Simulation summary

DFT (PBEsol) gives defect chalcopyrite mercury gallium selenide (#82) (+1.5% uniaxial strain along [001], other dimensions held) a mh* (harmonic average over directions) of 0.214 m₀, a strain energy per atom of 0.806 meV per atom and an applied uniaxial stress (σ > 0 for tension) of 0.799 GPa.
SCAN gives SnGe3Te4 (#8) (+2.4% biaxial strain in the (001) plane) a mh* (harmonic average over directions) of 0.117 m₀, a strain energy per atom of 5.669 meV per atom and a mean in-plane normal stress in the tension-positive convention of 1.327 GPa.
DFT (PBE) gives WMo3S4Se4 (#6) (-1% biaxial strain in the (001) plane) a mh* (harmonic average over directions) of 0.961 m₀.
RPBE predicts that magnesium metatitanate (#148) (on the lattice of MnTiO3) (remark: doubtful) has a mh* (harmonic average over directions) of 2.479 m₀.
DFT (PBEsol) gives GeSiS2Se2 (C2) (+1% uniaxial strain along [001], other dimensions held) a mh* (harmonic average over directions) of 1.052 m₀, a strain energy per atom of 0.375 meV per atom and an applied uniaxial stress (σ > 0 for tension) of 0.473 GPa.
rSCAN predicts that CsAgCl2 (#164) (remark: doubtful) has a mh* (harmonic average over directions) of 1.700 m₀.
rev-vdW-DF2 gives scheelite SrWO4 (I41/a) (at 5 GPa) (remark: doubtful) a mh* (harmonic average over directions) of 2.277 m₀.
DFT (PBEsol) gives Mg2GeSiN4 (#4) (-0.5% biaxial strain in the (010) plane) a mh* (harmonic average over directions) of 1.610 m₀, a strain energy per atom of 0.682 meV per atom and a mean in-plane normal stress in the tension-positive convention of -1.857 GPa.
DFT (PBEsol) predicts that Mg4Ta2S9 (#165) has a mh* (harmonic average over directions) of 0.547 m₀, a G_VRH of 16.92 GPa, an isotropic Young's modulus in the Voigt–Reuss–Hill (VRH) scheme of 47.20 GPa, an elastic stiffness c11 of 116.0 GPa and an elastic stiffness c12 of 59.04 GPa.
DFT (PBE) gives Na3LiS4 (P-3m1) (-2.4% biaxial strain in the (0001) plane) a mh* (harmonic average over directions) of 1.525 m₀.
GFN1-xTB (tight binding) predicts that SnSi4C5 (#156) (+1.5% uniaxial strain along [11-20]) has a mh* (harmonic average over directions) of 1.109 m₀, a strain energy per atom of 2.768 meV per atom and an applied uniaxial stress (σ > 0 for tension) of 5.038 GPa.
WC gives AlGaO3 (#161) a mh* (harmonic average over directions) of 1.484 m₀.
PBE+D3(BJ) predicts that bismuth(III) sulfide (#62) (-2% uniaxial strain along [010]) (remark: doubtful) has a mh* (harmonic average over directions) of 1.487 m₀.
DFT (PBEsol) gives Pb2Mg3S4Se (#44) a mh* (harmonic average over directions) of 1.279 m₀.
PBE+D3(BJ) predicts that Mo2Se3Te (P-3m1) has a mh* (harmonic average over directions) of 1.009 m₀, a G_VRH of 40.42 GPa, an isotropic Young's modulus in the Voigt–Reuss–Hill (VRH) scheme of 97.03 GPa, a ΔE relative to the P3m1 ordered structure (6% unlike pairs) of 1.619 meV per atom and a Poisson's ratio (Hill) of 0.200.
DFT (PBEsol) predicts that BaB2ZrO6 (R-3) has a mh* (harmonic average over directions) of 3.282 m₀.
GLLB-SC gives inverse spinel magnesium gallate (#74) (-2.4% uniaxial strain along [010]) (remark: doubtful) a mh* (harmonic average over directions) of 1.041 m₀.
DFT (PBE) predicts that LaLi2InO4 (#12) (at 10 GPa) has a mh* (harmonic average over directions) of 0.956 m₀.
DFT (PBE) predicts that BiSbSe3 (#9) (-1% biaxial strain in the (100) plane) has a mh* (harmonic average over directions) of 0.649 m₀, a strain energy per atom of 0.779 meV per atom and a mean in-plane normal stress in the tension-positive convention of -0.398 GPa.
rSCAN predicts that sodium sulphate-V (+3% biaxial strain in the (001) plane, other dimensions held) (remark: doubtful) has a mh* (harmonic average over directions) of 6.874 m₀.
vdW-DF2 gives anatase-type SnO2 (I41/amd) (remark: doubtful) a mh* (harmonic average over directions) of 5.334 m₀.
DFT (PBE) gives Pb2TiZrO6 (#123) a mh* (harmonic average over directions) of 0.458 m₀, a G_VRH of 83.36 GPa, an isotropic Young's modulus in the Voigt–Reuss–Hill (VRH) scheme of 213.8 GPa, an elastic stiffness c11 of 276.4 GPa and an elastic stiffness c12 of 117.7 GPa. When PbZr0.5Ti0.5O3 (alloy) is measured, the shear modulus is 30 GPa (ceramic, sample possibly porous).
PBE+D3(BJ) gives zirconium(IV) chloride (#13) (+2.4% shear strain between [001] and [010]) (remark: doubtful) a mh* (harmonic average over directions) of 1.831 m₀.
DFT (r2SCAN) gives hafnium germanate (#65) a mh* (harmonic average over directions) of 1.720 m₀, a G_VRH of 123.2 GPa, an isotropic Young's modulus in the Voigt–Reuss–Hill (VRH) scheme of 315.3 GPa, a Poisson's ratio (Hill) of 0.279 and an isotropic aggregate VP of 7.106 km s⁻¹.
DFT (PBE) predicts that In3GaP4 (P-43m) has a mh* (harmonic average over directions) of 0.128 m₀.
DFT (PBEsol) gives hexagonal lanthana (#164) (-3% biaxial strain in the (11-20) plane) (remark: doubtful) a mh* (harmonic average over directions) of 1.701 m₀.
DFT (PBEsol) predicts that aluminum oxide (#148) has a mh* (harmonic average over directions) of 1.991 m₀.
DFT (PBE) gives Cd8S7Se (#156) a mh* (harmonic average over directions) of 0.401 m₀.
DFT (r2SCAN) predicts that Cs2Y2S3O (#6) (remark: doubtful) has a mh* (harmonic average over directions) of 0.742 m₀.
GLLB-SC gives NaCl-type silver(I) iodide (remark: doubtful) a mh* (harmonic average over directions) of 0.453 m₀.
DFT (LDA) gives γ-copper iodide a mh* (harmonic average over directions) of 0.349 m₀. Measurements on it find a hole mass of 1.4 m_e (γ).
PBE+U+D3 gives CsAuO (#63) (remark: doubtful) a mh* (harmonic average over directions) of 1.899 m₀.